We ran HSE06-D3(BJ)//r²SCAN+rVV10 with a CCSD(T) cluster correction on the etch step (*O)2Si(OH)2 + H3PO4(g) → (*O)Si(OH)2(OPO(OH)2) + *OH (H3PO4 breaking the Si-O back bond) on hydroxylated (0001) surface of α-quartz SiO2 with 9.7 geminal Si-OH groups per nm² (1.44 nm² surface cell) (remark: r2SCAN+rVV10 missed its lab check on barriers) and found that its activation energy Ea with respect to the adsorbed reactant state is 1.99 eV, its barrier height relative to the separated reactants is 0.99 eV and its back-reaction barrier is 0.88 eV.
We ran r²SCAN+rVV10 on the reaction Si2H6(g) → SiH3* + SiH3* (dissociative adsorption) at neighbouring atoms of two dimers in one row (bare Si and bare Si) on 2×1-reconstructed Si(001), otherwise H-terminated (2.36 nm² surface cell) (remark: this method missed its lab check on barriers) and found that its energy barrier measured from the adsorbed state is 0.29 eV, its transition state energy with respect to the isolated reactants is -0.09 eV, its reverse barrier height Eb,rev is 2.65 eV and its effective energy barrier (largest climb from any state to any later state on the path) is 0.29 eV.